W | CHGNet 0.3.0 (machine-learned potential) | K0: 264 GPa [measured: bulk modulus 307 GPa]